barium calcium copper silicide (BaCaCu2Si2) (P-3m1, trigonal)
functional: AM05
remark: doubtful
density of states N(E) averaged over approximately EF ± 0.4 eV: 0.580 states/eV per atom

scandium oxide (Sc3O) (P6_322, hexagonal)
functional: HSE12s
density of states N(E) averaged over approximately EF ± 0.2 eV: 0.833 states/eV per atom

ordered GeS1.5Se0.5 (Cm, monoclinic), phosphorus-on-sulfur substitution (site 2 of 3), doped with 5.56% phosphorus
functional: r2SCAN+D3(BJ)
calculated widest band gap in the vicinity of the Fermi level: 1.206 eV
calculated energy gap between occupied and unoccupied states: 1.206 eV

Ag3ZnIn8 (Pm-3m)
functional: HSE06
density of states N(E) averaged over approximately EF ± 0.4 eV: 0.344 states/eV per atom

hafnium cobalt nitride (Hf2CoN2) (I4/mmm, tetragonal), (001)-oriented surface, film 11.6 angstroms in thickness
functional: r2SCAN
density of states N(E) averaged over approximately EF ± 0.2 eV: 0.363 states/eV per atom

gadolinium lanthanum oxide (GdLa2O3) (P-3m1, trigonal)
functional: SevenNet-l3i5 (machine-learned potential)
wavenumber of the lowest-lying optical phonon at the Brillouin zone centre (negative if imaginary): 70.84 cm⁻¹

R-niobium pentoxide
functional: BLYP
remark: doubtful: it includes the strain energy of another functional's geometry
formation energy: -2.80 eV per atom
experiment: Nb2O5 (high-temperature form, P2/m): formation enthalpy -454 kcal/mol, or -2.812 eV/atom (298 K)

AlCuSTe (Cc, monoclinic)
functional: r2SCAN
Debye temperature (elastic): 311.2 K

Pt5NiGe3 (Amm2)
functional: PET-OMat-S (machine-learned potential)
remark: without LO-TO splitting
top zone-centre optical mode: 255 cm⁻¹

ordered Ba0.5Sr1.5Zn (C2/m, monoclinic), neutral missing zinc atom (site 1 of 2), cell size N_atoms = 36
functional: r2SCAN
maximum change in position of a host atom: 0.182 Å

YMnSiN (P4/nmm), (100) surface, 7.2 Å film
functional: vdW-DF2
density of states N(E) averaged over approximately EF ± 0.2 eV: 0.617 states/eV per atom
spin polarization near EF: -16.91 %
maximum atom-resolved spin moment: 2.367 μB

FeAu4 intermetallic (I4/mmm, tetragonal), (001)-oriented surface, film 9.9 angstroms in thickness
functional: PBEsol
net magnetic moment μ: 0.60 Bohr magnetons per atom